Calculated properties

K3Ag3SbAs (R3m, No. 160), at 3 GPa
functional: r2SCAN
average volume per atom: 26.7 Å³ per atom

Ti3PO2 (P-3m1, No. 164)
functional: r2SCAN
average volume per atom: 11.5 Å³ per atom